When rhombohedral ZnSiO₃ (#155) is calculated with GGA-PBEsol (remark: doubtful), the hole mass (harmonic mean over directions) is 1.281 m_e.